Computed values

At the MACE-MPA-0 (machine-learned potential) level, the (11-20) surface of SrMgZn2 [R-3m] (6.9 Å film) shows a surface energy of 0.62 J/m2.

At the DFT-PBEsol level, TlLi$_2$AsSeS$_3$ [Cm, monoclinic] shows an average S nearest-neighbor distance of 2.189 Å and an average Se nearest-neighbor distance of 2.342 Å.

According to DFT-PBEsol, a neutral Co-on-Cr antisite in CrCo7 [Fm-3m] (32-atom cell) (remark: doubtful) has a mean density of states in a window of roughly ±0.4 eV centred on E$_F$ of 1.304 states/eV per atom, an electron spin polarization in an energy window around E$_F$ of -40.26 %, a total spin moment m$_s$ of the cell of 34.27 μ_B and a maximum local spin moment of 1.736 μ_B.

According to SCAN+rVV10, SnGaIrCa [Cmc2$_1$, orthorhombic] (remark: doubtful: it includes the strain energy of another functional's geometry) has a formation energy per atom of -0.70 eV per atom.

At the DFT-HSE06 level, a (001)-oriented surface of Ga$_4$NiCa [Pmma, orthorhombic] (20.5 Å film) (remark: doubtful: it includes the strain energy of another functional's geometry) shows a surface energy of 0.65 J/m2.

According to PBEsol+SOC, a (100)-oriented surface of Ni$_8$Mo [I4/mmm, tetragonal] (3.7 Å film) has an electron work function of 4.78 eV.

At the BEEF-vdW level, the (11-20) surface of LuAuSi [P-6m2] (8.5 Å film) shows a mean density of states in a window of roughly ±0.2 eV centred on E$_F$ of 0.548 states/eV per atom.

At the vdW-DF-C09 level, a (001)-oriented surface of RhMoTi$_3$ [Cmcm, orthorhombic] (6.6 Å film) shows an electron work function of 4.09 eV.

According to DFT-r2SCAN, neutral antisite P on the In sublattice (site 1 of 4) in GaInP$_2$ [R3m, rhombohedral] (48-atom cell, from the pure elements) has an E$_f$ of 2.46 eV.

At the DFT (LDA) level, a neutral Au vacancy (site 3 of 7) in Au14CuGe [Amm2] (32-atom cell) shows a mean density of states in a window of roughly ±0.4 eV centred on E$_F$ of 0.319 states/eV per atom.

At the r2SCAN+rVV10 level, neutral interstitial B in Pd$_8$Co [I4/mmm, tetragonal] (27-atom cell, Pd-rich) (remark: doubtful: it includes the strain energy of another functional's geometry) shows an E$_f$ of -0.80 eV.

At the WC level, the neutral Se self-interstitial in Zn$_5$CdSeTe$_5$ [Cm, monoclinic] (36-atom cell) shows a computed maximum gap around the Fermi energy of 1.316 eV and a computed electronic gap between occupied and empty levels of 1.316 eV.

According to DFT-HSE06, the (100) surface of FrVTe2 [C2/c] (11.3 Å film) (remark: doubtful: it includes the strain energy of another functional's geometry) has a surface energy of 0.14 J/m2.

At the DFT-HSE06 level, a Ge atom occupying a Sn lattice site in SnMg$_2$SiP$_4$ [I$\bar{4}$, tetragonal] (1 in 8) shows a computed maximum gap around the Fermi energy of 2.304 eV and a computed electronic gap between occupied and empty levels of 2.304 eV.

According to DFT (LDA), the (110) surface of Cu8As [I4/mmm] (10.8 Å film) (remark: doubtful: it includes the strain energy of another functional's geometry) has a surface energy of 2.30 J/m2.

According to DFT-PBEsol, the (110) surface of SrPbSe2 [P4/mmm] (18.4 Å film) has an E$_{vac}$ − E$_{VBM}$ of 4.27 eV.

According to DFT-r2SCAN, an In atom occupying a Cd lattice site (site 2 of 2) in Zn$_2$Cd$_3$Mg$_3$Se$_8$ [P$\bar{4}$, tetragonal] (1 in 6) has an a of 5.975 Å, a unit cell dimension c of 11.91 Å, a ⟨d⟩ from the doped site to its 4 NNs of 2.727 Å and a volume change per atom of 1.214 %.

At the DFT-HSE06 level, a (100)-oriented surface of CoMnBaP$_2$ [I$\bar{4}$m2, tetragonal] (3.8 Å film) (remark: doubtful) shows an electron work function of 3.76 eV.

At the PET-OMat-S+D3(BJ) (machine-learned potential) level, AgScTe$_2$ [P$\bar{4}$2$_1$m, tetragonal] shows a formation energy per atom of -0.80 eV per atom.

According to PBEsol+DMFT, CuCr$_2$Ti$_2$Te$_8$ [Imm2, orthorhombic] has a largest long-lived d-shell local moment in the paramagnetic state of 3.380 μ_B and a highest instantaneous on-site magnetic moment of the d electrons of 3.595 μ_B.

At the HISS level, a (101)-oriented surface of Al$_5$Cu [P4/mmm, tetragonal] (8.2 Å film) shows a computed E$_g$ of 0.00 eV.

According to DFT (LDA), neutral antisite Au on the Ni sublattice in AuNi$_4$Hf [F$\bar{4}$3m, cubic] (24-atom cell) has a mean density of states in a window of roughly ±0.4 eV centred on E$_F$ of 0.672 states/eV per atom.

According to DFT-HSE06, a (100)-oriented surface of NbTa$_6$ [C2/m, monoclinic] (5.1 Å film) has a computed E$_g$ of 0.00 eV.

At the DFT (LDA) level, a (110)-oriented surface of GaNi$_2$Mg [P4/mmm, tetragonal] (6.2 Å film) (remark: doubtful) shows a mean density of states in a window of roughly ±0.2 eV centred on E$_F$ of 0.723 states/eV per atom.